First-principles data

Task: estimate the a learned potential, which relaxed it where DFT didn't result for tetragonal In2MgPd4Si in P4/mmm, tetragonal.
Answer: volume, as a learned potential alone relaxes it 15.49 Å³ per atom, formation energy, as a learned potential alone relaxes it -0.640 eV per atom and energy above rivals, as a learned potential alone relaxes it 42 meV per atom

Q: What does r2SCAN give for hexagonal AlSiSr in P-6m2, hexagonal?
A: The logarithmic mean energy of the phonons that couple in r2SCAN is 13.7 meV, the London penetration depth without defects in r2SCAN is 65 nm, the coherence length without defects in r2SCAN is 100 nm, the spread of the superconducting gap over the Fermi surface in r2SCAN is 62 % and the product of λ and the phonons' mean square energy in r2SCAN is 236 meV².

Task: estimate the PBE result for cubic FeNiTi2 in Fm-3m, cubic.
Answer: magnetic moment 0.00 μB per atom

Q: What does r2SCAN give for rhombohedral I2SeSn2 in R-3m, rhombohedral?
A: The electronic permittivity is 10.43.

Task: estimate the r2SCAN result for tetragonal NbSbZr2 in I-42m, tetragonal.
Answer: volume 21.5 Å³ per atom

Q: What does r2SCAN give for triclinic N2Na2O5 in P1, triclinic?
A: The static dielectric constant is 5.2.

Task: estimate the r²SCAN+rVV10 result for AcTe2F in Amm2.
Answer: formation energy -2.30 eV per atom

Task: estimate the r2SCAN result for monoclinic FeP8Ru in C2, monoclinic.
Answer: formation energy -0.40 eV per atom

Q: What does a fit to the RPA's screening (on r²SCAN's bands) give for tetragonal bismuth oxide iodide in P4/nmm, tetragonal?
A: The inverse range of the screening is 1.24 Å⁻¹.

Task: estimate the r²SCAN+rVV10 result for rhombohedral AuNa3Po2 in R-3c, rhombohedral.
Answer: volume 32.4 Å³ per atom

Q: What does r2SCAN give for cubic H4Ni3Ti in Pm-3m, cubic?
A: The volume is 6.9 Å³ per atom.

Q: What does r2SCAN give for Ni2TlIn2 in P-3m1?
A: The density is 10.12 g/cm³, the cohesive energy is 3.29 eV/atom and the states at Fermi level is 0.336 per eV per atom.

Task: estimate the r²SCAN+rVV10 result for Nowotny–Juza lithium zinc phosphide.
Answer: lowest optical vibration at Γ 237 cm⁻¹, highest vibration at Γ, with the longitudinal shift 433 cm⁻¹ and mean frequency of the polar vibrations 272 cm⁻¹

Task: estimate the r²SCAN+rVV10 result for triclinic Cl2ISn in P-1, triclinic.
Answer: density 4.02 g/cm³, energy above competing phases 93 meV/atom and cohesive energy 2.75 eV/atom

Q: What does r2SCAN give for La2GaAlO6 in R-3?
A: The density is 6.89 g/cm³, the energy above competing phases is 4 meV/atom and the cohesive energy is 6.42 eV/atom.

Task: estimate the r²SCAN+rVV10 result for tetragonal Sb2SrZn in I4/mmm, tetragonal.
Answer: share of sunlight that a flat surface absorbs 52 %, plasmonic quality −ε1/ε2 at 532 nm 0.00, reflectance at 532 nm 33 %, transmittance of daylight through a film 10 nm thick 51 % and contrast of the reflectance between polarisations at 532 nm 7 points

Task: estimate the PBE result for CaBeB in P-6m2.
Answer: density 2.24 g/cm³, energy above competing phases 428 meV/atom, cohesive energy 3.73 eV/atom and states at Fermi level 0.54 per eV per atom

Q: What does PBEsol, with the gap widened to HSE06's give for hexagonal sodium hydride in P6_3/mmc, hexagonal (carriers: holes)?
A: The electronic permittivity with the gap widened to HSE06's is 2.9 and the static permittivity with the gap widened to HSE06's is 9.6.

Q: What does r2SCAN give for trigonal AlGeTbTe in P3m1, trigonal?
A: The volume is 26.6 Å³ per atom.

Q: What does PBEsol give for cubic La6ThY in Fm-3m, cubic?
A: The formation energy is 0.03 eV per atom.

Q: What does r2SCAN give for rhombohedral F6K3Tb in R3, rhombohedral?
A: The hydrostatic piezoelectric coefficient is 5.9 pC/N, the least principal strain coefficient in a field along the polar axis is -3.3 pC/N, the largest piezoelectric shear coefficient is 11.9 pC/N and the largest coupling of a shear thickness vibration is 2.9 %.

Task: estimate the r²SCAN+rVV10, averaged at 300 K result for orthorhombic AsGeP in Pmc2_1, orthorhombic.
Answer: mean hole mass 0.84 mₑ

Task: estimate the HSE06 result for orthorhombic KLi2Sb in Pmmn, orthorhombic.
Answer: magnetic moment 0.00 μB per atom

Q: What does r²SCAN+rVV10 give for triclinic Cl6NaPPd in P-1, triclinic?
A: The volume is 27.2 Å³ per atom.

Task: estimate the r²SCAN+rVV10, from the optical spectrum result for NaCu2S2 in R-3m.
Answer: plasma energy of the free electrons 3.82 eV

Q: What does r2SCAN give for monoclinic bismuth metaphosphate in P2_1/c, monoclinic?
A: The electronic permittivity is 3.01, the lowest optical vibration at Γ is 35 cm⁻¹ and the highest vibration at Γ, with the longitudinal shift is 1322 cm⁻¹.

Q: What does r2SCAN give for rhombohedral LuAP in R3c, rhombohedral?
A: The density is 8.30 g/cm³, the energy above competing phases is 60 meV/atom and the cohesive energy is 6.85 eV/atom.
In the lab, LuAlO3 (perovskite, Pnma) shows a density of 8.34 g/cm³ (single crystal).

Task: estimate the r2SCAN result for tetragonal AuFeSe2 in I-42d, tetragonal.
Answer: density 7.25 g/cm³ and cohesive energy 3.47 eV/atom

Q: What does crystal optics for second-harmonic generation (r²SCAN's bands, shifted to HSE06's gap) give for tetragonal CdGeO4Rb2 in I-4, tetragonal (wavelength: 1064)?
A: The walk-off of the best phase-matched direction at 1064 nm is 0.8 degrees, the birefringence at 1064 nm is 0.035 and the shortest phase-matched harmonic is 500 nm.

Task: estimate the r²SCAN+rVV10 result for orthorhombic Cs2Se2Te in Imm2, orthorhombic.
Answer: static dielectric constant 19.4

Q: What does r²SCAN+rVV10 give for anti-Ruddlesden-Popper Sr4P2O in I4/mmm?
A: The density is 3.90 g/cm³, the energy above competing phases is -32 meV/atom and the cohesive energy is 4.34 eV/atom.

Q: What does r²SCAN+rVV10 give for orthorhombic CaZn in Cmcm, orthorhombic?
A: The formation energy is -0.23 eV per atom.